{"compound": "short-circuited V/PbZr0.5Ti0.5O3/V heterostructure (tetragonal P4mm film, all layers (001)-oriented)", "system": "17 cation planes thick, ending in PbO, ordered alloy, bcc V strained to fit the film, single domain, at the interface that the polarization points toward", "method": "r2SCAN+rVV10", "remark": "not checked against measurements; the electrode is strained by up to 5.3%; an interface reacted", "area-normalised count of contacts from film oxygen to electrode vanadium [per nm²]": 3.1, "shortest contact distance between film O and electrode V atoms [Å]": 1.96, "average O(film)–V(electrode) contact distance [Å]": 1.96, "area-normalised count of contacts from film lead to electrode vanadium [per nm²]": 18.9, "shortest contact distance between film Pb and electrode V atoms [Å]": 2.67, "average Pb(film)–V(electrode) contact distance [Å]": 3.07}